| Formula | Space group | System | Theory | Remark | Energy of substitution [eV] |
|---|---|---|---|---|---|
| chalcopyrite CdSnAs₂ | - | nickel substituting for tin (Ni_Sn), 1 in every 8 substituted | PET-OMat-S (machine-learned potential) | - | 1.39 |
| MoIrSi | Pnma | arsenic substituting for silicon (As_Si), 1 in every 8 substituted | r2SCAN | - | 1.27 |
| Au₇Bi | Fm-3m | antimony substituting for bismuth (Sb_Bi), 1 in every 4 substituted | OFR2 | doubtful: it includes the strain energy of another functional's geometry | -0.19 |
| WCo₃Ni₄ | I4/mmm | iron substituting for cobalt (Fe_Co) (next to 4 Co and 8 Ni), 1 in every 12 substituted | MACE-MPA-0 (machine-learned potential) | - | -0.29 |
| Pt3Ag5 | R-3m | Cu substituting for Ag (site 1 of 3), 1 in 20 | PET-OMat-S (machine-learned potential) | - | -0.02 |
| ordered GaP₀.₁₂₅As₀.₈₇₅ | I-42m | indium substituting for gallium (In_Ga) (next to 3 As and 1 P), 1 in every 16 substituted | PET-OMAD-S (machine-learned potential) | - | 0.39 |
| Ir₂AgZn₉ | P4/mmm | aluminum substituting for zinc (Al_Zn) (site 1 of 4), 1 in every 36 substituted | PET-OMat-S (machine-learned potential) | - | 0.08 |
| chalcopyrite MgSiAs2 | I-42d | Rh substituting for Mg, 1 in 16 | PBEsol | - | 1.97 |
| Mg2Sc2Ir4B | I4/mmm | Al substituting for Mg, 1 in 8 | r²SCAN+D3(BJ) | - | -0.73 |
| BaV₃O₈ | R-3 | chlorine substituting for oxygen (Cl_O) (3-fold site), 1 in every 24 substituted | r2SCAN | - | 1.84 |
| Ba₄CaAl₅Sn | P-6m2 | zinc substituting for tin (Zn_Sn), 1 in every 4 substituted | PET-MAD-S 1.6 (machine-learned potential) | - | 2.11 |
| In₃P₂As | P-4m2 | gallium substituting for indium (Ga_In) (site 2 of 3), 1 in every 24 substituted | LDA | doubtful: it includes the strain energy of another functional's geometry | -0.20 |